Simulation summary

Q: What does r2SCAN meta-GGA give for vanadium interstitial migration in cubic Y2O3 (path: the lowest for long-range travel, charge +2) (remark: not checked against measurements)?
A: The E_mig is 2.41 eV and the migration volume (positive if pressure raises the barrier) is 5.0 Å³.

Task: estimate the r2SCAN+rVV10//rev-vdW-DF2 result for the reaction Ta(N(CH3)2)2* → Ta(N(CH3)2)* + N(CH3)2* on Al-terminated Al3Ta(110) precovered with 17.2 Al per nm² (1.4 nm² surface supercell) (remark: the same calculation in rev-vdW-DF2 missed its lab check on clean surfaces' barriers; a lower path, on which other bonds change too, may exist).
Answer: barrier height from the adsorbed reactant to the transition state 0.99 eV

Task: estimate the HSE06 hybrid DFT result for Si on Ge's site next to Y on Ge's site in alpha-quartz GeO2 (space group P3121) (charge 0, spin 1/2, about C1 symmetry, nucleus: O with 1 Ge at 1.80 Å and 1 Y at 2.48 Å, with the most spin) (remark: a lower, rearranged state exists).
Answer: smallest-magnitude principal value of the ¹⁷O hyperfine tensor 88.3 MHz, ¹⁷O A-tensor eigenvalue of intermediate magnitude 91.6 MHz, ¹⁷O HFC principal value Aii (greatest in magnitude) -314 MHz and core-polarisation term of the isotropic ¹⁷O HFCC 115 MHz

Q: What does PBE0-D3(BJ)/SMD//B3LYP-D4 give for Si-O bond breaking by H2F3⁻ in the water-solvated Si(CH3)(OH)2-OSiH3 cluster model of a low-permittivity organosilicate (3 extra explicit H2O, [etchant] = 1 M, associative pathway) (remark: this method missed its lab check)?
A: The Gibbs energy ΔG of the post-reactive complex relative to the reactants at infinite separation (25 °C) is 8.0 kJ mol⁻¹.

Task: estimate the HSE06 hybrid DFT result for monoclinic Hf0.75Zr0.25O2, space group P21/c, doped with magnesium (3.12% of cation sites) and containing 1.56% compensating oxygen vacancies (zero external stress, random alloy modelled by one Hf23Zr8MgO63 SQS) (remark: not checked against measurements).
Answer: mean optical dielectric constant 4.27

Q: What does GGA-PBEsol give for randomly located nitrogen interstitial defects (N_i) in Nb (space group Im-3m, #229) (6.0 defects per 100 lattice sites)?
A: The closest N···N contact is 2.96 Å, the minimum N–Nb nearest-neighbor distance is 1.99 Å and the closest Nb···Nb contact is 2.63 Å.

Task: estimate the LAK on r2SCAN geometries result for an O atom (bonded to 3 In and 1 Ga at 2.00 to 2.37 Å) in a-In–Ga–Zn–O with cation ratio In:Ga:Zn = 2:1:2 (quenched sample no. 7, free of defects) (remark: such values missed their lab check; a learned potential made the glass).
Answer: nuclear quadrupole coupling constant C_Q of ¹⁷O 3.88 MHz

Task: estimate the HSE06 (partly with r2SCAN force constants) + T-matrix result for a vacancy on the O sublattice of monoclinic Ga2O3 (+2 charged defect at the 3-coordinated O site linking two Ga-centered octahedra) (remark: not checked against measurements; the defect's scattering is probably a little low; a charged defect's resonance can depend on the cell's size; a lower structure may have been missed; this charge state may not be the stable one).
Answer: lowest resonant phonon-scattering frequency, sharp or broad, from the scattering phase shifts 2.0 THz

Task: estimate the DD-r2SCAN result for the Hf–O complex (Hf(Si)–O(i)) in β-Si3N4 (most stable configuration of each charge state) (remark: not checked against measurements).
Answer: defect relaxation volume for q = 0 14.0 Å³, slope of the defect formation energy versus biaxial strain in the (001) plane (tensile positive) for charge state 0 -284 meV/%, strain derivative of the defect formation energy for uniaxial stress along [100] (tensile strain positive), charge state 0, minimum over defect orientations -116 meV/% and highest slope of formation energy vs. tensile strain among defect orientations, uniaxial stress along [100], charge 0 -42 meV/%

Q: What does rev-vdW-DF2//r2SCAN+rVV10 give for the reaction Sn* + 4 F* + 4 Ga(NMe2)3(g) → Sn vacancy + Sn(NMe2)4(g) + 4 GaF(NMe2)2(g) at a top Sn atom (originally bonded to 5 O and 1 F) on fluorinated rutile SnO2(110) slab with 9.3 surface F per nm² (surface unit cell of 1.29 nm²) (remark: r2SCAN+rVV10 missed its lab check on which materials etch; sensitive to the slab's thickness)?
A: The overall ΔE per removed atom is 4.05 eV.

Task: estimate the GGA-PBEsol result for Pt/1T-ZrS2 monolayer (single adatom) (remark: the same calculation in r2SCAN+rVV10 missed its lab check on metal adatoms).
Answer: Eb of the adatom relative to the free atom (negative = bound) -5.702 eV

Q: What does PBE0-D3(BJ)/SMD//B3LYP-D4 give for the NH3-assisted Si(NH2)2(OH)-NH2 + H2O reaction (aqueous Si–N cleavage, silicon nitride cluster model) (explicit solvation by 3 extra waters, 1 molar etchant, direct channel, not via an adduct) (remark: this method missed its lab check; the change with temperature is unreliable; ωB97M-V's Si-N barriers are far below those from measured etch rates)?
A: The lg(k/s⁻¹) per bond from Eyring theory at 80 °C and c(etchant) = 1 mol/L is 3.2.

Q: What does r2SCAN+rVV10 give for an O atom (bonded to C, and to Ti of the surface; one of 2 alike) of intact adsorbed Mo(CO)6 on bare anatase TiO2(101) (coverage 0.86 per nm²)?
A: The internuclear distance of the oxygen-carbon bond is 1.15 Å, the adsorbate–substrate bond distance d(O–Ti) is 2.58 Å and the vertical distance above the highest heavy atom of the adsorbate-free surface is 1.6 Å.

Task: estimate the RPBE result for Ir at the Cu Σ3 (111)[1-10] symmetric tilt GB (fcc) (area per solute atom of 0.66 nm²) (remark: the same calculation in r2SCAN missed its lab check).
Answer: solute binding energy at the most stable site relative to a substitutional site in bulk Cu, negative if bound 0.03 eV

Task: estimate the r2SCAN meta-GGA result for the Ga–Zn complex (Ga(Al)–Zn(Al)) in α-Al2O3 (space group R-3c, #167) (charge state -1) (remark: such values missed their lab check).
Answer: initial-state O 1s core-level binding energy shift relative to the pristine crystal for an atom 1.4 Å from the defect center -0.64 eV, initial-state O 1s core-level binding energy shift relative to the pristine crystal for an atom 1.5 Å from the defect center -0.67 eV, initial-state O 1s core-level binding energy shift relative to the pristine crystal for an atom 2.3 Å from the defect center -0.38 eV, initial-state O 1s core-level binding energy shift relative to the pristine crystal for an atom 2.4 Å from the defect center -0.89 eV, initial-state O 1s core-level binding-energy shift relative to the perfect crystal (single atom 2.6 Å from the defect center, lower value of the 2 inequivalent sites at that distance) -0.67 eV and O 1s BE shift vs. defect-free bulk in the initial-state approximation (single atom 2.6 Å from the defect centre, higher-valued of 2 environments at this distance) -0.16 eV

Task: estimate the BEEF-vdW on rev-vdW-DF2 geometries result for an ordered monolayer of the carboxylic acid C13H10O2 (R-COOH → RCOO* + ½ H2, R = biphenyl-4-yl) on bare Ni(111) surface (molecular coverage 3.21 nm⁻², 1 per periodic cell) (remark: not checked against measurements).
Answer: reaction energy per molecule relative to the uncoated surface and gas-phase molecules (negative = favorable) -1.07 eV and bare-surface work function Φ0 5.27 eV